First-principles data

At the r2SCAN meta-GGA level, Mn3Co2PtNi2 (space group Fmm2) (remark: doubtful: it relaxed to a cell whose proportions differ from the given one's by over 8%) shows a theoretical E<sub>gap</sub> of 0.00 eV.
According to DFT (PBEsol), CoCuAl (space group P3m1) has a theoretical E<sub>gap</sub> of 0.00 eV.